Relaxed structures from a DFT study of the reaction O-H* + Cu(acac)2 → O-Cu(acac)* + Hacac (first ligand exchange) on hydroxylated α-Al2O3(0001), with 15.3 bridging OH per nm²

They can include metastable forms and reference structures, such as a clean host or a free molecule. Learned potentials proposed many of the starting structures, and made any amorphous part.

A slab (Al49C10CuH35O88, net moment 1 μB), relaxed in r2SCAN+rVV10 with the first 35 atoms held:
183
Lattice="12.5758 0 0 -6.2879 10.891 0 0 0 25" pbc="T T F"
Al 0.001 0 6
Al 8.085 1.556 6
Al 3.594 3.112 6
Al -0.897 4.668 6
Al 7.187 6.224 6
Al 2.696 7.78 6
Al -1.796 9.335 6
O 11.002 0.59 6.137
O 1.299 1.069 6.137
O 3.871 1.453 6.137
O 6.511 2.146 6.137
O 9.383 2.625 6.137
O -0.621 3.009 6.137
O 2.019 3.702 6.137
O 4.892 4.181 6.137
O 7.464 4.565 6.137
O -2.472 5.258 6.137
O 0.401 5.737 6.137
O 2.972 6.121 6.137
O 5.612 6.814 6.137
O -4.091 7.293 6.137
O -1.519 7.677 6.137
O 1.121 8.369 6.137
O 3.994 8.848 6.137
O 6.565 9.233 6.137
O -3.37 9.925 6.137
O -0.498 10.404 6.137
O 2.074 10.789 6.137
Al 5.391 1.038 7.002
Al 0.899 2.594 7.002
Al 8.984 4.149 7.002
Al 4.492 5.705 7.002
Al 0.001 7.261 7.002
Al -4.491 8.817 7.002
Al 3.594 10.373 7.002
Al 2.696 0.519 7.281
Al 10.78 2.075 7.281
Al 6.289 3.63 7.281
Al 1.797 5.187 7.28
Al -2.694 6.743 7.281
Al 5.39 8.299 7.281
Al 0.899 9.854 7.281
O 4.275 0.066 8.279
O 6.788 0.559 8.277
O 9.597 0.933 8.279
O -0.216 1.622 8.282
O 2.297 2.114 8.28
O 5.105 2.488 8.279
O 7.869 3.178 8.28
O 10.382 3.67 8.279
O 0.615 4.045 8.278
O 3.377 4.733 8.28
O 5.891 5.226 8.279
O 8.7 5.6 8.279
O -1.114 6.288 8.279
O 1.4 6.782 8.277
O 4.208 7.156 8.279
O 6.969 7.845 8.279
O -3.093 8.34 8.278
O -0.283 8.712 8.277
O 2.479 9.401 8.28
O 4.992 9.895 8.277
O -4.774 10.268 8.28
Al -0.896 4.666 9.149
Al 7.188 6.224 9.149
Al 2.697 7.779 9.149
Al -1.794 9.336 9.148
Al 8.084 1.553 9.151
Al 3.594 3.11 9.151
Al -6.288 10.889 9.153
Al 5.388 1.036 9.613
Al 0.897 2.591 9.613
Al 8.98 4.147 9.61
Al 4.489 5.704 9.609
Al 0 7.265 9.609
Al -4.491 8.823 9.613
Al 3.589 10.375 9.613
O 8.358 0.12 10.464
O 11.187 0.477 10.469
O 1.109 0.959 10.466
O 3.868 1.668 10.472
O 6.697 2.039 10.459
O 9.199 2.52 10.468
O -0.619 3.236 10.467
O 2.202 3.593 10.465
O 4.703 4.073 10.463
O 7.462 4.787 10.467
O -2.29 5.144 10.467
O 0.215 5.636 10.466
O 2.974 6.344 10.465
O 5.793 6.698 10.472
O 8.294 7.185 10.459
O -1.525 7.896 10.451
O 1.309 8.255 10.466
O 3.811 8.744 10.464
O 6.562 9.454 10.462
O -3.182 9.821 10.474
O -0.686 10.295 10.464
Al 2.686 0.517 11.407
Al 10.783 2.074 11.386
Al 6.285 3.624 11.383
Al 1.798 5.186 11.379
Al -2.698 6.743 11.377
Al 5.391 8.298 11.383
Al 0.902 9.85 11.408
Al 12.558 0.022 11.728
Al 8.066 1.568 11.722
Al 3.57 3.118 11.72
Al -0.922 4.692 11.719
Al 7.165 6.237 11.719
Al 2.676 7.804 11.717
Al -1.805 9.345 11.713
O -0.268 8.866 12.548
O 6.919 0.451 12.567
H 4.848 0.61 12.607
O 9.61 1.098 12.561
O -0.423 1.546 12.629
O 2.429 2.002 12.579
O 5.115 2.659 12.563
O 7.67 3.1 12.624
O -2.041 3.559 12.618
H 8.424 3.715 12.629
O 0.618 4.229 12.585
O 3.182 4.654 12.62
O 6.038 5.112 12.614
H 3.946 5.257 12.632
O 8.705 5.772 12.575
O -1.325 6.219 12.618
O 1.57 6.662 12.628
H -0.59 6.856 12.62
O 4.216 7.329 12.579
O 6.776 7.771 12.615
O -2.958 8.232 12.575
H 7.532 8.386 12.595
O 2.276 9.316 12.626
O 5.147 9.778 12.616
O -4.765 10.441 12.57
H 0.342 2.146 12.652
H 3.01 9.951 12.659
O -2.184 10.87 12.668
H -1.621 3.248 13.424
H 6.423 4.805 13.438
H 2.039 6.36 13.41
H -2.657 7.952 13.444
H 5.551 9.512 13.445
H 7.054 0.255 13.498
H 9.795 1.294 13.478
H 2.649 1.776 13.491
H 5.251 2.913 13.48
H 0.729 4.575 13.471
H 8.888 6.053 13.473
H 4.337 7.657 13.471
H -0.138 9.037 13.486
H -4.586 10.556 13.507
H 2.756 4.173 14.733
H 8.001 2.552 14.814
H 6.836 7.906 14.829
H 0.143 6.859 14.894
Cu -2.033 10.723 15.079
O 5.985 0.669 15.277
O 3.321 1.514 15.265
O -1.063 9.068 15.25
O -3.746 9.854 15.289
C 6.2 1.864 15.645
C 3.838 2.621 15.63
C -1.549 7.936 15.574
C -3.928 8.642 15.621
C 2.885 3.771 15.748
C -0.543 6.835 15.742
C 7.641 2.248 15.805
C 5.205 2.833 15.849
H -1.012 5.856 15.806
C -2.911 7.683 15.772
C 7.221 8.219 15.809
H 8.218 1.389 16.144
H 1.92 3.42 16.113
H -3.2 6.684 16.069
H 5.515 3.814 16.183
H 6.63 9.062 16.166
H 3.274 4.563 16.387
H 7.766 3.085 16.491
H 7.134 7.379 16.498
H 0.037 7.024 16.65

A slab (Al49C10CuH35O88, net moment 1 μB), relaxed in r2SCAN+rVV10 with the first 35 atoms held:
183
Lattice="12.5758 0 0 -6.2879 10.891 0 0 0 25" pbc="T T F"
Al 0.001 0 6
Al 8.085 1.556 6
Al 3.594 3.112 6
Al -0.897 4.668 6
Al 7.187 6.224 6
Al 2.696 7.78 6
Al -1.796 9.335 6
O 11.002 0.59 6.137
O 1.299 1.069 6.137
O 3.871 1.453 6.137
O 6.511 2.146 6.137
O 9.383 2.625 6.137
O -0.621 3.009 6.137
O 2.019 3.702 6.137
O 4.892 4.181 6.137
O 7.464 4.565 6.137
O -2.472 5.258 6.137
O 0.401 5.737 6.137
O 2.972 6.121 6.137
O 5.612 6.814 6.137
O -4.091 7.293 6.137
O -1.519 7.677 6.137
O 1.121 8.369 6.137
O 3.994 8.848 6.137
O 6.565 9.233 6.137
O -3.37 9.925 6.137
O -0.498 10.404 6.137
O 2.074 10.789 6.137
Al 5.391 1.038 7.002
Al 0.899 2.594 7.002
Al 8.984 4.149 7.002
Al 4.492 5.705 7.002
Al 0.001 7.261 7.002
Al -4.491 8.817 7.002
Al 3.594 10.373 7.002
Al 2.696 0.519 7.28
Al 10.78 2.075 7.28
Al 6.289 3.632 7.281
Al 1.798 5.187 7.28
Al -2.694 6.742 7.281
Al 5.39 8.298 7.281
Al 0.899 9.854 7.281
O 4.276 0.066 8.28
O 6.789 0.559 8.279
O 9.598 0.932 8.279
O -0.215 1.62 8.279
O 2.298 2.115 8.277
O 5.107 2.488 8.279
O 7.867 3.177 8.279
O 10.381 3.673 8.278
O 0.616 4.044 8.277
O 3.377 4.733 8.28
O 5.89 5.227 8.277
O 8.7 5.6 8.28
O -1.114 6.289 8.279
O 1.398 6.782 8.277
O 4.207 7.157 8.279
O 6.97 7.845 8.282
O -3.092 8.338 8.28
O -0.285 8.711 8.279
O 2.48 9.401 8.28
O 4.993 9.894 8.278
O -4.774 10.268 8.278
Al 8.086 1.557 9.149
Al 3.595 3.112 9.149
Al -0.896 4.668 9.149
Al -6.285 10.89 9.148
Al 7.186 6.221 9.153
Al 2.694 7.777 9.151
Al -1.795 9.334 9.151
Al 5.387 1.036 9.609
Al 0.898 2.597 9.609
Al 8.983 4.155 9.612
Al 4.488 5.708 9.613
Al -0.002 7.259 9.613
Al -4.493 8.814 9.613
Al 3.59 10.371 9.61
O 8.36 0.119 10.467
O 11.184 0.476 10.466
O 1.114 0.968 10.467
O 3.873 1.676 10.466
O 6.691 2.031 10.471
O 9.193 2.518 10.46
O -0.627 3.229 10.451
O 2.207 3.587 10.467
O 4.709 4.077 10.464
O 7.461 4.786 10.462
O -2.284 5.153 10.474
O 0.212 5.628 10.464
O 2.968 6.344 10.464
O 5.797 6.701 10.469
O 8.295 7.182 10.466
O -1.521 7.891 10.472
O 1.307 8.262 10.459
O 3.809 8.743 10.468
O 6.567 9.459 10.466
O -3.188 9.816 10.465
O -0.687 10.296 10.463
Al 2.697 0.518 11.381
Al 10.776 2.075 11.377
Al 6.289 3.631 11.382
Al 1.801 5.182 11.408
Al -2.703 6.741 11.407
Al 5.394 8.298 11.386
Al 0.895 9.848 11.383
Al 12.552 0.024 11.718
Al 8.063 1.569 11.719
Al 3.574 3.137 11.717
Al -0.907 4.678 11.714
Al 7.169 6.245 11.728
Al 2.676 7.792 11.722
Al -1.82 9.341 11.72
O 0.631 4.198 12.548
O 6.935 0.445 12.613
H 4.844 0.589 12.635
O 9.604 1.104 12.575
O -0.426 1.551 12.618
O 2.468 1.995 12.629
H 0.308 2.189 12.616
O 5.115 2.663 12.58
O 7.676 3.104 12.615
O -2.058 3.564 12.578
H 8.432 3.718 12.595
O 3.174 4.649 12.626
O 6.046 5.111 12.617
O 8.71 5.773 12.57
O 1.529 6.675 12.568
H -0.541 6.834 12.604
O 4.22 7.321 12.561
O 6.762 7.769 12.629
O -2.961 8.225 12.578
O -0.275 8.883 12.564
O 2.28 9.324 12.624
O 5.144 9.783 12.616
H 3.034 9.939 12.628
O -4.773 10.453 12.587
O -2.208 10.877 12.622
H 3.908 5.284 12.658
O -1.285 6.204 12.668
H 7.528 8.37 12.653
H 7.316 0.14 13.44
H 2.938 1.695 13.412
H -1.751 3.283 13.444
H 6.452 4.844 13.445
H 5.561 9.474 13.424
H 9.787 1.384 13.472
H 5.238 3 13.468
H 0.76 4.372 13.486
H 8.89 5.886 13.507
H 1.67 6.48 13.499
H 4.405 7.517 13.478
H -2.742 7.999 13.49
H -0.144 9.141 13.48
H -4.666 10.805 13.471
H -2.705 10.373 14.741
H 7.75 3.251 14.822
H 2.591 8.817 14.824
H 1.02 2.172 14.863
Cu -1.132 6.068 15.078
O -0.15 4.42 15.252
O -2.84 5.186 15.283
O 0.59 6.919 15.281
O -2.08 7.738 15.261
C -0.628 3.287 15.584
C 9.563 3.975 15.622
C 0.793 8.116 15.65
C -1.576 8.85 15.631
C 0.386 2.194 15.752
C 10.587 3.025 15.784
C 8.139 3.542 15.807
C 2.23 8.513 15.814
C -2.547 9.984 15.756
H -0.077 1.219 15.894
C -0.212 9.077 15.851
H 10.305 2.026 16.088
H -3.497 9.618 16.143
H 7.547 4.376 16.185
H 2.813 7.659 16.156
H 0.087 10.06 16.188
H -2.162 10.789 16.38
H 8.058 2.687 16.477
H 2.347 9.352 16.5
H 1.021 2.429 16.61

A slab (Al49C10CuH35O88, net moment 1 μB), relaxed in r2SCAN+rVV10 with the first 35 atoms held:
183
Lattice="12.5758 0 0 -6.2879 10.891 0 0 0 25" pbc="T T F"
Al 0.001 0 6
Al 8.085 1.556 6
Al 3.594 3.112 6
Al -0.897 4.668 6
Al 7.187 6.224 6
Al 2.696 7.78 6
Al -1.796 9.335 6
O 11.002 0.59 6.137
O 1.299 1.069 6.137
O 3.871 1.453 6.137
O 6.511 2.146 6.137
O 9.383 2.625 6.137
O -0.621 3.009 6.137
O 2.019 3.702 6.137
O 4.892 4.181 6.137
O 7.464 4.565 6.137
O -2.472 5.258 6.137
O 0.401 5.737 6.137
O 2.972 6.121 6.137
O 5.612 6.814 6.137
O -4.091 7.293 6.137
O -1.519 7.677 6.137
O 1.121 8.369 6.137
O 3.994 8.848 6.137
O 6.565 9.233 6.137
O -3.37 9.925 6.137
O -0.498 10.404 6.137
O 2.074 10.789 6.137
Al 5.391 1.038 7.002
Al 0.899 2.594 7.002
Al 8.984 4.149 7.002
Al 4.492 5.705 7.002
Al 0.001 7.261 7.002
Al -4.491 8.817 7.002
Al 3.594 10.373 7.002
Al 2.696 0.518 7.28
Al 10.78 2.075 7.281
Al 6.289 3.63 7.28
Al 1.797 5.187 7.281
Al -2.693 6.742 7.281
Al 5.389 8.299 7.281
Al 0.9 9.854 7.281
O 4.278 0.062 8.279
O 6.79 0.56 8.278
O 9.597 0.935 8.278
O -0.216 1.621 8.279
O 2.297 2.115 8.276
O 5.106 2.489 8.278
O 7.866 3.18 8.282
O 10.38 3.672 8.278
O 0.615 4.043 8.279
O 3.377 4.732 8.278
O 5.889 5.226 8.279
O 8.697 5.6 8.281
O -1.113 6.288 8.281
O 1.402 6.78 8.281
O 4.206 7.155 8.281
O 6.97 7.846 8.28
O -3.091 8.337 8.276
O -0.281 8.711 8.278
O 2.479 9.402 8.28
O 4.993 9.895 8.278
O -4.773 10.267 8.278
Al 3.593 3.112 9.143
Al 7.184 6.225 9.148
Al -1.791 9.329 9.147
Al 0.001 0 9.152
Al 8.087 1.556 9.151
Al -0.898 4.664 9.154
Al 2.696 7.782 9.159
Al 5.391 1.035 9.608
Al 0.895 2.595 9.611
Al 8.977 4.154 9.614
Al 4.489 5.707 9.609
Al 0.006 7.255 9.615
Al -4.493 8.817 9.607
Al 3.591 10.375 9.612
O 8.363 0.127 10.465
O 11.184 0.483 10.468
O 1.112 0.96 10.46
O 3.863 1.663 10.45
O 6.692 2.034 10.467
O 9.193 2.527 10.467
O -0.625 3.23 10.462
O 2.205 3.588 10.47
O 4.697 4.073 10.468
O 7.451 4.793 10.472
O -2.289 5.145 10.47
O 0.215 5.623 10.467
O 2.978 6.324 10.479
O 5.795 6.712 10.466
O 8.306 7.186 10.46
O -1.512 7.898 10.465
O 1.312 8.251 10.467
O 3.804 8.742 10.46
O 6.567 9.462 10.46
O -3.182 9.804 10.465
O -0.677 10.298 10.466
Al 2.692 0.499 11.378
Al 10.776 2.077 11.385
Al 6.279 3.63 11.395
Al 1.794 5.179 11.407
Al -2.686 6.739 11.386
Al 5.389 8.325 11.388
Al 0.914 9.847 11.379
Al 12.56 0.025 11.728
Al 8.056 1.591 11.722
Al 3.565 3.079 11.704
Al -0.911 4.687 11.729
Al 7.176 6.256 11.709
Al 2.699 7.772 11.741
Al -1.808 9.351 11.717
O 5.117 2.656 12.546
O 6.957 0.44 12.629
H 4.812 0.613 12.62
O 9.595 1.125 12.583
O -0.41 1.558 12.616
O 2.425 1.978 12.577
H 0.339 2.181 12.598
O 7.643 3.121 12.62
O -2.041 3.562 12.615
O 0.63 4.212 12.571
H 4.038 5.07 12.58
O 5.967 5.175 12.585
O 8.7 5.764 12.567
O -1.319 6.211 12.628
O 1.558 6.653 12.586
O 4.245 7.454 12.631
O 6.787 7.783 12.606
O -2.931 8.221 12.615
H 7.534 8.406 12.623
O -0.269 8.887 12.581
O 2.288 9.321 12.61
O 5.122 9.813 12.582
H 3.064 9.909 12.631
O -4.765 10.425 12.569
O -2.216 10.874 12.617
H 8.385 3.747 12.653
O 3.197 4.595 12.672
H -0.558 6.816 12.651
H 4.648 6.62 12.885
H 7.43 0.135 13.408
H 2.724 1.706 13.449
H -1.646 3.296 13.448
H -2.513 7.916 13.424
H 5.351 9.436 13.434
H 9.728 1.439 13.477
H 5.236 2.816 13.488
H 0.804 4.336 13.509
H 6.161 4.95 13.503
H 8.87 5.997 13.479
H 1.77 6.444 13.506
H -0.145 9.21 13.473
H -4.579 10.68 13.473
H -0.309 1.651 14.827
H 1.866 8.864 14.751
H 5.563 0.663 14.854
H 6.993 7.32 14.853
Cu 3.346 4.522 15.111
O 4.353 2.884 15.256
O 1.651 3.614 15.307
O 5.05 5.413 15.257
O 2.38 6.178 15.252
C 3.89 1.741 15.577
C 1.494 2.396 15.631
C 4.917 0.658 15.734
C 5.223 6.591 15.715
C 2.86 7.28 15.687
C 2.534 1.459 15.777
C 0.078 1.94 15.814
C 1.891 8.42 15.756
C 6.653 7.021 15.852
H -1.822 10.566 15.85
C 4.2 7.494 16.013
H 0.895 8.052 16.003
H 2.266 0.453 16.071
H -0.527 2.762 16.198
H 7.263 6.184 16.194
H 4.478 8.469 16.391
H 0.009 1.079 16.478
H 6.763 7.868 16.528
H 2.206 9.182 16.468
H 5.537 0.884 16.605

A slab (Al49C10CuH35O88, net moment 1 μB), relaxed in r2SCAN+rVV10 with the first 35 atoms held:
183
Lattice="12.5758 0 0 -6.2879 10.891 0 0 0 25" pbc="T T F"
Al 0.001 0 6
Al 8.085 1.556 6
Al 3.594 3.112 6
Al -0.897 4.668 6
Al 7.187 6.224 6
Al 2.696 7.78 6
Al -1.796 9.335 6
O 11.002 0.59 6.137
O 1.299 1.069 6.137
O 3.871 1.453 6.137
O 6.511 2.146 6.137
O 9.383 2.625 6.137
O -0.621 3.009 6.137
O 2.019 3.702 6.137
O 4.892 4.181 6.137
O 7.464 4.565 6.137
O -2.472 5.258 6.137
O 0.401 5.737 6.137
O 2.972 6.121 6.137
O 5.612 6.814 6.137
O -4.091 7.293 6.137
O -1.519 7.677 6.137
O 1.121 8.369 6.137
O 3.994 8.848 6.137
O 6.565 9.233 6.137
O -3.37 9.925 6.137
O -0.498 10.404 6.137
O 2.074 10.788 6.137
Al 5.39 1.038 7.002
Al 0.899 2.594 7.002
Al 8.984 4.149 7.002
Al 4.492 5.705 7.002
Al 0.001 7.261 7.002
Al -4.49 8.817 7.002
Al 3.594 10.373 7.002
Al 2.696 0.519 7.28
Al 10.78 2.075 7.281
Al 6.289 3.632 7.281
Al 1.797 5.187 7.281
Al -2.694 6.742 7.282
Al 5.39 8.298 7.281
Al 0.899 9.854 7.281
O 4.276 0.065 8.28
O 6.789 0.559 8.279
O 9.598 0.933 8.279
O -0.216 1.62 8.279
O 2.298 2.114 8.278
O 5.107 2.488 8.279
O 7.867 3.177 8.28
O 10.381 3.673 8.279
O 0.615 4.044 8.277
O 3.377 4.734 8.28
O 5.89 5.228 8.277
O 8.7 5.6 8.28
O -1.114 6.289 8.28
O 1.398 6.782 8.278
O 4.207 7.157 8.28
O 6.97 7.845 8.281
O -3.092 8.337 8.28
O -0.285 8.711 8.28
O 2.48 9.401 8.281
O 4.993 9.894 8.279
O -4.774 10.268 8.278
Al 8.086 1.557 9.149
Al 3.595 3.112 9.149
Al -0.896 4.668 9.149
Al -6.285 10.889 9.148
Al 7.186 6.222 9.153
Al 2.694 7.777 9.152
Al -1.795 9.333 9.152
Al 5.387 1.036 9.61
Al 0.898 2.597 9.609
Al 8.983 4.155 9.613
Al 4.487 5.708 9.613
Al -0.002 7.259 9.614
Al -4.492 8.815 9.613
Al 3.59 10.371 9.61
O 8.361 0.12 10.468
O 11.184 0.476 10.469
O 1.113 0.967 10.465
O 3.872 1.676 10.466
O 6.691 2.03 10.472
O 9.193 2.518 10.461
O -0.627 3.228 10.453
O 2.207 3.588 10.465
O 4.708 4.077 10.464
O 7.459 4.785 10.462
O -2.284 5.153 10.474
O 0.211 5.627 10.466
O 2.969 6.344 10.464
O 5.797 6.7 10.468
O 8.295 7.183 10.465
O -1.521 7.891 10.473
O 1.307 8.262 10.46
O 3.809 8.744 10.469
O 6.566 9.458 10.465
O -3.186 9.816 10.464
O -0.686 10.297 10.465
Al 2.698 0.518 11.382
Al 10.776 2.075 11.378
Al 6.288 3.63 11.382
Al 1.8 5.182 11.408
Al -2.705 6.742 11.408
Al 5.394 8.298 11.386
Al 0.896 9.848 11.385
Al 12.553 0.023 11.718
Al 8.064 1.569 11.719
Al 3.573 3.136 11.717
Al -0.908 4.679 11.714
Al 7.168 6.244 11.727
Al 2.677 7.792 11.723
Al -1.819 9.343 11.723
O 0.628 4.201 12.55
O 6.938 0.444 12.614
H 4.835 0.596 12.641
O 9.605 1.107 12.578
O -0.419 1.554 12.616
O 2.454 1.999 12.614
H 0.319 2.188 12.601
O 5.113 2.661 12.58
O 7.675 3.103 12.616
O -2.058 3.565 12.581
H 8.43 3.718 12.596
O 3.173 4.647 12.627
O 6.045 5.11 12.617
O 8.708 5.774 12.566
O 1.529 6.674 12.566
H -0.543 6.834 12.605
O 4.221 7.321 12.561
O 6.762 7.769 12.628
O -2.96 8.226 12.581
H 7.529 8.367 12.648
O -0.274 8.883 12.565
O 2.281 9.323 12.626
O 5.146 9.784 12.618
H 3.035 9.939 12.631
O -4.77 10.446 12.577
O -2.212 10.877 12.624
H 3.908 5.281 12.659
O -1.287 6.203 12.669
H 7.323 0.138 13.439
H 2.873 1.723 13.433
H -1.744 3.291 13.447
H 6.453 4.842 13.443
H 5.563 9.472 13.425
H 9.776 1.395 13.475
H 5.234 2.998 13.468
H 0.763 4.342 13.491
H 8.885 5.879 13.506
H 1.66 6.47 13.495
H 4.408 7.517 13.478
H -2.739 8.002 13.493
H -0.133 9.13 13.482
H -4.631 10.747 13.475
H 7.656 3.27 14.829
H 2.627 8.725 14.803
H -2.594 10.404 14.768
H 0.398 1.699 14.864
Cu -1.159 6.04 15.062
O -0.242 4.353 15.269
O -2.901 5.224 15.255
O 0.591 6.833 15.266
O -2.052 7.741 15.26
C 9.451 4.032 15.632
C 0.833 8.023 15.637
C -1.512 8.832 15.638
C -0.765 3.26 15.66
C 8.009 3.653 15.796
C 2.282 8.379 15.785
C -2.443 9.998 15.777
C 0.19 2.119 15.854
C 10.439 3.058 15.857
C -0.14 9.012 15.853
H 7.423 4.532 16.062
H 2.854 7.498 16.074
H 10.117 2.087 16.208
H -3.403 9.66 16.167
H 0.194 9.983 16.193
H 1.123 2.489 16.277
H -2.028 10.782 16.409
H -0.231 1.335 16.481
H 7.879 2.873 16.546
H 2.432 9.182 16.506

A slab (Al49C5CuH27O86, net moment 1 μB), relaxed in r2SCAN+rVV10 with the first 35 atoms held:
168
Lattice="12.5758 0 0 -6.2879 10.891 0 0 0 25" pbc="T T F"
Al 0.001 0 6
Al 8.085 1.556 6
Al 3.594 3.112 6
Al -0.897 4.668 6
Al 7.187 6.224 6
Al 2.696 7.78 6
Al -1.796 9.335 6
O 11.002 0.59 6.137
O 1.299 1.069 6.137
O 3.871 1.453 6.137
O 6.511 2.146 6.137
O 9.383 2.625 6.137
O -0.621 3.009 6.137
O 2.019 3.702 6.137
O 4.892 4.181 6.137
O 7.464 4.565 6.137
O -2.472 5.258 6.137
O 0.401 5.737 6.137
O 2.972 6.121 6.137
O 5.612 6.814 6.137
O -4.091 7.293 6.137
O -1.519 7.677 6.137
O 1.121 8.369 6.137
O 3.994 8.848 6.137
O 6.565 9.233 6.137
O -3.37 9.925 6.137
O -0.498 10.404 6.137
O 2.074 10.789 6.137
Al 5.391 1.038 7.002
Al 0.899 2.594 7.002
Al 8.984 4.149 7.002
Al 4.492 5.705 7.002
Al 0.001 7.261 7.002
Al -4.491 8.817 7.002
Al 3.594 10.373 7.002
Al 2.696 0.518 7.282
Al 10.779 2.073 7.28
Al 6.289 3.63 7.281
Al 1.798 5.19 7.28
Al -2.695 6.744 7.278
Al 5.388 8.298 7.281
Al 0.9 9.853 7.283
O 4.272 0.067 8.286
O 6.786 0.559 8.282
O 9.599 0.935 8.28
O -0.215 1.622 8.283
O 2.297 2.116 8.284
O 5.104 2.487 8.281
O 7.871 3.174 8.284
O 10.386 3.667 8.278
O 0.615 4.04 8.276
O 3.376 4.731 8.278
O 5.893 5.224 8.276
O 8.7 5.598 8.278
O -1.117 6.289 8.272
O 1.4 6.783 8.276
O 4.211 7.157 8.276
O 6.971 7.844 8.28
O -3.096 8.34 8.277
O -0.287 8.715 8.275
O 2.483 9.404 8.278
O 4.994 9.895 8.276
O -4.776 10.27 8.282
Al 3.594 3.116 9.147
Al -0.895 4.672 9.133
Al 7.188 6.22 9.149
Al 6.284 10.89 9.149
Al 8.087 1.549 9.157
Al 2.699 7.784 9.169
Al -1.797 9.331 9.156
Al 5.386 1.038 9.616
Al 0.901 2.596 9.61
Al 8.98 4.14 9.609
Al 4.494 5.709 9.606
Al 0.006 7.268 9.607
Al -4.497 8.816 9.609
Al 3.588 10.365 9.616
O 0.208 5.613 10.444
O 2.984 6.352 10.446
O -1.53 7.895 10.449
O 1.309 8.273 10.443
O 8.362 0.128 10.464
O 11.184 0.472 10.471
O 1.105 0.963 10.474
O 3.856 1.682 10.476
O 6.695 2.036 10.471
O 9.205 2.522 10.478
O -0.611 3.217 10.483
O 2.19 3.603 10.485
O 4.711 4.073 10.456
O 7.468 4.785 10.466
O -2.291 5.134 10.458
O 5.803 6.693 10.465
O 8.297 7.186 10.463
O 3.806 8.742 10.471
O 6.557 9.445 10.464
O -3.191 9.808 10.474
O -0.696 10.3 10.474
Al 2.685 0.513 11.374
Al 10.785 2.062 11.403
Al 6.293 3.626 11.388
Al 1.826 5.257 11.388
Al -2.702 6.739 11.36
Al 5.371 8.274 11.392
Al 0.904 9.858 11.389
Al 8.067 1.574 11.735
Al 3.584 3.151 11.706
Al -0.914 4.666 11.68
Al 7.168 6.236 11.722
Al -1.814 9.363 11.741
Al 6.246 10.863 11.716
Al 2.638 7.779 11.779
H -0.574 6.887 12.393
O -0.266 8.926 12.545
O 4.039 0.013 12.628
O 6.929 0.459 12.597
O 9.614 1.109 12.577
O 2.375 2.068 12.625
O 5.102 2.652 12.572
O 7.668 3.101 12.635
O -1.992 3.558 12.635
H 8.413 3.726 12.648
O 3.178 4.643 12.615
O 6.051 5.103 12.613
O 8.721 5.769 12.574
O -1.278 6.232 12.556
O 1.527 6.657 12.564
O 4.217 7.303 12.557
O 6.769 7.755 12.628
O -2.927 8.215 12.62
H 7.52 8.37 12.639
O 2.268 9.333 12.626
O 5.127 9.75 12.611
O -4.769 10.441 12.558
H 4.806 0.613 12.655
O -0.429 1.483 12.654
H 0.42 1.941 12.668
O 0.638 4.344 12.68
H 3.884 5.304 12.694
H 3.03 9.933 12.652
H 1.094 3.523 12.919
H 7.241 0.118 13.437
H 6.453 4.816 13.436
H -2.536 7.911 13.445
H 0.092 8.626 13.387
H 5.495 9.463 13.449
H 9.773 1.361 13.486
H 2.761 1.775 13.456
H 5.253 2.944 13.471
H -1.555 3.319 13.458
H 8.868 6.084 13.467
H 4.355 7.489 13.485
H -4.58 10.616 13.479
Cu 0.679 5.858 14.007
O 0.321 7.514 14.969
H -1.329 9.642 14.998
O -0.383 4.803 15.2
H 9.56 3.986 15.334
C -0.768 7.678 15.611
C -1.405 5.288 15.776
C -1.113 9.107 15.93
C -1.643 6.654 15.99
C -2.436 4.285 16.215
H -0.248 9.592 16.384
H -2.541 6.931 16.526
H -1.942 3.393 16.601
H -1.972 9.189 16.593
H 9.455 4.687 16.959
